DFT results

According to scalar-relativistic MP2, a single gas-phase pair of neutral La and Ta atoms (lowest electronic state found, classical scattering by the repulsive part of the potential, by centre-of-mass energy) (remark: not checked against measurements; far from CCSD(T), as second order isn't enough) has a transport cross-section σ_tr at E = 100 eV of 5.57 Å², a transport cross-section σ_tr at E = 300 eV of 3.69 Å² and a transport cross-section σ_tr at E = 1000 eV of 2.15 Å². According to LAK + Boltzmann transport with a constant relaxation time, LaRh3 (space group P6_3/mmc) (r2SCAN structure) (remark: the same calculation in r2SCAN missed its lab check on Hall coefficients for a constant mean free path) has an ordinary R_H at 295 K (H ∥ a, low-field limit, negative if electron-like) of -2.21 ×10⁻¹⁰ m³/C, a weak-field ordinary Hall constant at 295 K for a c-axis field (positive if hole-like) of 1.50 ×10⁻¹⁰ m³/C and a directionally averaged low-field Hall coefficient R_0 at T = 295 K of -0.975 ×10⁻¹⁰ m³/C. At the transition-state theory on rev-vdW-DF2//r2SCAN+rVV10 level, the reaction Hf(NMe2)4 → C8H23HfN4* + H* (by C-H scission; Hf(NMe2)4 = tetrakis(dimethylamido)hafnium) at a full inhibitor layer of 3-hexyne (bound by hexyne → C6H9* + ½ H2; 3.4 per nm²) on W (110), bare (1.48 nm² cell, gas at 10 Pa) (remark: not checked against measurements; a product has no bond to the surface, and might desorb; an unconfirmed saddle; assumes that the H is carried off; with estimated vibrations) shows a lg(r_net / s⁻¹) per site, competing pathways excluded, T = 150 °C of -19.6, a lg(r_net / s⁻¹) per site, competing pathways excluded, T = 250 °C of -17.1 and a lg(r_net / s⁻¹) per site, competing pathways excluded, T = 350 °C of -15.4. According to B2GP-PLYP-D3(BJ)//ωB97X-D3(BJ), dissociative electron capture by gaseous AsH(SiH3) to give As(SiH3)⁻ and atomic hydrogen (remark: not checked against measurements) has a 0 K thermochemical limit for the reaction of 1.34 eV. According to harmonic transition-state theory on optB88-vdW//rev-vdW-DF2, the reaction Hf(NH2)I2* → Hf(HI)(NH)I* on Hf/N-terminated HfN(100) (remark: the same calculation in rev-vdW-DF2 missed its lab check on barriers; the program warned about an electronic state) has a log10 of the rate constant of the forward reaction in s⁻¹ at 200 °C of -9.0, a log10 of the rate constant of the forward reaction in s⁻¹ at 300 °C of -5.0, a log10 of the rate constant of the forward reaction in s⁻¹ at 400 °C of -2.2 and a log10 k_r (s⁻¹) for the reverse reaction at 300 °C of 11.3. At the PBEsol on rescaled r2SCAN geometries level, a free-standing 0.95 nm diameter [100] nanowire of RuAl (space group Pm-3m) (16 atoms per repeat, as Al8Ru8, 300 K, current along the wire) (remark: not checked against measurements; functionals differ widely on its moments) shows a ballistic conductance G_b with E_F shifted by -0.2 eV of 13.8 G₀, a ballistic conductance G_b with E_F shifted by -0.1 eV of 12.4 G₀, a ballistic conductance G_b with E_F shifted by +0.1 eV of 12.6 G₀ and a ballistic conductance G_b with E_F shifted by +0.2 eV of 11.1 G₀. According to r2SCAN-D4//PBE0-D3(BJ), the gas-phase reaction MnEt(CO)5 → Mn(CO)5 + Et has a bond dissociation enthalpy, ΔH_298 of 156.4 kJ/mol. At the transition-state theory on optB88-vdW//r2SCAN+rVV10 level, dicarbonyl(cyclopentadienyl)(ethyl)ruthenium adsorbed on a full inhibitor layer of acetic acid (bound by AcOH + NH2* → C2H3O2* + NH3; 4.3 per nm²) on non-crystalline Si3N4 with 4.3 surface NH2 and 4.3 surface NH per square nanometer (1.16 nm² cell) (remark: not checked against measurements; one patch of a glass that a learned potential made; the slab has a lower form; with estimated vibrations) shows an Arrhenius desorption activation energy of the intact molecule at 250 °C of 0.92 eV, a lg(k_des/s⁻¹), molecular desorption, T = 150 °C of 6.9, a lg(k_des/s⁻¹), molecular desorption, T = 250 °C of 9.1 and a lg(k_des/s⁻¹), molecular desorption, T = 350 °C of 10.5. According to r2SCAN+rVV10, the reaction Si-C + H2 → Si-H + H-C of one molecule with one Si-C bond in H-free a-SiO_xC_y with 9 at.% C (cell composition Si42C10O64) (at one 1.98 Å bond picked for a low transition state and for a low product, with the attacked Si bonded to 3 O and 1 C, and the leaving C to 4 Si at angles of 108°, 108° and 120° to the bond, before the molecule comes) (remark: the glass is a bond-switching model) has an atoms-in-molecules (AIM) charge on the Si undergoing attack of 3.09 e and a q_Bader(leaving C) of -2.77 e. At the HSE06 ΔSCF on r2SCAN+rVV10 geometries level, an Al atom (bonded to O and 2 C, and to 3 O of the surface) of intact adsorbed AlMe2(OiPr) on bare α-Al2O3(0001) (coverage 0.73 per nm²) (remark: its lab check passed, but had no case like this; its calibration, in a metal, may not carry over; at best metastable, as a reacted form is lower) shows an Al 2p3/2 BE (vs. E_vac of the adsorbate-free surface, one-point calibration to experiment) of 79.87 eV. At the PBE0-D3(BJ) level, the gas-phase reaction Mg(NEt2)2 + NH3 → Mg(NH2)(NEt2) + HNEt2 (remark: not checked against measurements; the saddle lies below the separated products; the reactants first form a complex; the barrier from the reactants' complex may be much higher) shows a Δ‡H (one step, 298 K, from separated reactants) of -56.6 kJ/mol and a S(TS) − ΣS(separated reactants) at 298 K and 1 bar, one step of -163 J/(mol K). At the PBEsol level, Cl substituting for Al at the Σ5 (310)[001] symmetric tilt grain boundary in IrAl with the CsCl structure (one solute atom per 0.85 nm²) (remark: not checked against measurements; the solute relaxes over 1 Å off that site) shows a lowest segregation energy, referenced to a substitutional site in bulk IrAl (negative values favour segregation) of -2.26 eV. According to HSE06, an O vacancy near the interface of Al2O3 on GaN(0001) (3.6 Å into the amorphous Al2O3 from interface 1, the Ga face, (0001), of GaN against Al2O3, at a site bonded to 3 Al) (remark: one site in one model; shallow levels aren't counted; a lower structure may be missing) has a lowest-energy charge state with the Fermi level at the GaN valence band edge of 2 e and a charge state with the lowest formation energy for E_F at the CBM of GaN of 0.00 e. According to HSE06 on r2SCAN geometries, an O atom (bonded to 1 In and 3 Zn; 3.31 Å from the defect) at an O vacancy holding two H (charge +2; as one H on metal and a hydroxyl; the missing O was bonded to 3 In; nearest metals In at 2.1 Å, In at 2.2 Å, In at 2.9 Å, Zn at 3.5 Å and In at 3.6 Å) in amorphous In-Zn-O with In:Zn = 1:5 (remark: such values missed their lab check; a learned potential made the glass) has a ¹⁷O quadrupole coupling constant (C_Q) of 3.60 MHz. According to DD-RSH-CAM, Bi(Mg) in magnesium oxide has a Bi–O nearest-neighbour bond length for charge +3 of 2.05 angstrom, a Bi displacement from the ideal lattice site, charge state +3 of 0.00 angstrom, a Bi–O nearest-neighbour bond length for charge +2 of 2.16 angstrom, a Bi displacement from the ideal lattice site, charge state +2 of 0.01 angstrom, a Bi–O nearest-neighbour bond length for charge +1 of 2.25 angstrom and a Bi displacement from the ideal lattice site, charge state +1 of 0.00 angstrom. At the r²SCAN level, w-AlN with 2.08% of the anion sites occupied by C and 2.08% by O (stress-free, Al48CN46O cell, single domain) (remark: the same calculation in r2SCAN+rVV10 missed its lab check) shows a 33 component of the piezoelectric strain tensor d of 4.8 pm/V, a 31 component of the piezoelectric strain tensor d of -2.0 pm/V, a 15 component of the piezoelectric strain tensor d of -2.3 pm/V and an effective thin-film piezoelectric constant d33,f, clamped in plane, along c of 3.64 pm/V. At the RPBE//rev-vdW-DF2 level, the reaction Al(CH3)(Cp)* → Al(CH3)* + (Cp)* on Al-terminated Al3Ta(110) (remark: this method puts whole depositions too far uphill) shows an energy of reaction with all species adsorbed separately of -0.06 eV. At the transition-state theory on ωB97M-V//r2SCAN+rVV10 level, the reaction Si2H6(g) → SiH3* + SiH3* (dissociative adsorption) at the two atoms of one dimer (bare Si and bare Si) on H-precovered Si0.75Ge0.25(001)-(2×1), reaction site excepted, under −1.0% epitaxial strain to match Si (2.36 nm² cell) (remark: r2SCAN+rVV10 missed its lab check on barriers; one random arrangement of the alloy) shows a lg(k/s⁻¹), adsorbed state → TS, at 800 °C of 9.4 and a lg(k/s⁻¹), adsorbed state → TS, at 1000 °C of 9.9. At the HSE06-D3//r2SCAN+rVV10 level, HCl adsorbed on hydroxylated wurtzite ZnO(10-10), with 3.0 terminal OH, 3.0 bridging OH and 3.0 H2O per nm² (coverage 0.75 per nm², reacted: split into Cl (unbound) and H (on O), 1 Cl-H bond opened) (remark: not checked against measurements; other products may be lower) shows a reactive adsorption energy from the gas (negative if exothermic) of -1.26 eV. At the LAK on r2SCAN geometries level, an In atom (bonded to 5 O; 3.90 Å from the defect) at an O vacancy holding one H (charge +1; as H on metal; the missing O was bonded to 1 In, 1 Ga and 2 Zn; nearest metals Ga at 1.7 Å, Zn at 2.1 Å, In at 2.5 Å, Zn at 2.8 Å and Zn at 3.5 Å) in amorphous In-Ga-Zn oxide (In:Ga:Zn = 4:2:3) (remark: such values missed their lab check, which had only other elements; a learned potential made the glass) shows a quadrupole coupling constant C_Q of ¹¹⁵In of 232 MHz. According to r2SCAN+rVV10, (0001)-oriented wurtzite-type Al0.75Sc0.25N between Hf(0001) electrodes at zero bias (8 cation planes thick, ordered alloy with zigzag chains of the rarer cation, hcp Hf strained to fit the film, single domain) (remark: not checked against measurements; an interface reacted) has a polarization along the film normal for the mid-film geometry at zero electric field, with respect to the layered hexagonal structure of 120.2 μC/cm², a displacement field D in the middle of the film of 122.3 μC/cm² and a relative change in out-of-plane lattice spacing from bulk to film center at the same in-plane lattice of 0.3 %. At the rev-vdW-DF2//r2SCAN+rVV10 level, BMe3 adsorbed on bare Ge(100), with buckled dimers (p(2×2)) (coverage 0.78 per nm², intact) (remark: the same calculation in r2SCAN+rVV10 missed its lab check) shows a ΔE_ads (negative means binding) of -0.43 eV. According to PBEsol, wurtzite Al0.75Sc0.25N containing 8.33 at.% lanthanum relative to total cations ((0001) film at -1% biaxial strain, one quasi-random Al32Sc12La4N48 cell, single domain) (remark: not checked against measurements) has a piezoelectric tensor component e33 of 2.23 C/m2, a piezoelectric tensor component e31 of -0.69 C/m2, a piezoelectric tensor component e15 of -0.52 C/m2 and an effective piezoelectric stress coefficient e31,f of a clamped film of -1.85 C/m2. At the rev-vdW-DF2 level, the reaction TaBr* + H* → Ta* + HBr* on N-terminated ε-TaN(10-11) (remark: this method missed its lab check; a much lower path may exist; no saddle, and the path may rise further) shows a peak energy of the proposed reaction pathway with respect to the separately adsorbed reactants of 4.09 eV. According to B3LYP-D4/C-PCM, the fourth transition state in the aqueous cleavage of the Si-O bond of SiF3-OSiH3 (a cluster model of SiO2) by water (helped by NH4⁺) (3 further explicit waters, etchant at 1 mol/L, associative path; at this point: Si-O breaks) has an interatomic distance r(Si-O) for the bond to the departing group of 2.497 angstrom and a magnitude of the imaginary frequency ν‡ of 46 cm-1. According to rev-vdW-DF2, Sc(cyclo[C(CH2)CHCHCHCH]) adsorbed on Al/Sc-terminated Al3Sc(111) has a net charge of the adsorbed species by Bader analysis of 0.05 e, an adsorption-induced work function shift Δφ for a surface area of 1.16 nm² per adsorbate of -0.64 eV and an upper end of the adsorbate's harmonic vibrational spectrum of 3132 cm-1. According to r2SCAN-D4/SMD//B3LYP-D4, Ge–Ge scission by HF in aqueous media (germanium modeled as the Ge(GeH3)F2–GeH3 cluster) (3 further explicit waters, etchant at 1 mol/L, direct path with no adduct) (remark: this method missed its lab check) has a reactant-complex free energy at 25 °C, referenced to the free reactants of 25.2 kJ/mol, a free energy at 25 °C of the bond-cleaved intermediate with a new group on the centre, relative to the isolated reactants of 132.3 kJ/mol, a Gibbs free energy of TS2 (2 H transfers) relative to the separated reactants at 25 °C of 136.8 kJ/mol and a G(product complex) − G(separated reactants) at 25 °C of 13.6 kJ/mol. At the rev-vdW-DF2 level, the surface reaction CH3N(a) → CH3(a) + N(a) on the Si termination of HfSi(210) (unit cell axes b < c < a) (remark: not checked against measurements) shows an energy of reaction with all species adsorbed separately of 0.25 eV. According to transition-state theory on rev-vdW-DF2//r2SCAN+rVV10, the reaction [C4H9S]* + HfCl4 → Cl* + [C4H9S]HfCl3 at a full inhibitor layer of butanethiol (bound by BuSH → C4H9S* + ½ H2; 6.1 per nm²), less one molecule per cell, on Co (0001), bare (1.47 nm² cell, gas at 10 Pa) (remark: not checked against measurements; from a constrained structure, not a true saddle; the products lie above the transition state; the top may be a constrained point on the way into the layer; with estimated vibrations) has an Arrhenius activation energy of the reaction from the adsorbed state at 250 °C of 0.83 eV, a log10 of the first-order rate constant for reaction of the adsorbed species, in s⁻¹, at 250 °C of 5.6 and a log10 of the reaction probability at 250 °C of -11.3. According to ωB97X-D3(BJ), the product complex for the gas-phase silylation reaction Nb(CH3O)5 + Si2H6 → Nb(CH3O)4(SiH3) + SiH3OCH3 (singlet) has a Si–O separation for the bond created by the reaction of 1.75 angstrom and a Si–O Mayer BO (bond made in the reaction) of 0.75. According to ωB97M-V//ωB97X-D3(BJ), the product complex of the gas-phase protolysis Cu(Me-amd) + HCl → CuCl + HMe-amd (singlet; HMe-amd: N,N'-dimethylacetamidine, Me-amd: N,N'-dimethylacetamidinate) (remark: not checked against measurements) has an enthalpy relative to the separated reactants at 298 K of -269.6 kJ/mol. At the r²SCAN level, Ba-substituted polar orthorhombic ZrO2 with Ba on 3.12% of cation sites and 1.56% of the O sites vacant to compensate it ((111) film at -1% biaxial strain, one quasi-random Zr31BaO63 cell, single domain, axis 1 the long one and 3 along the polarization as counted from fluorite) (remark: not checked against measurements) shows an out-of-plane d33,f of a substrate-clamped film of -3.81 pm/V.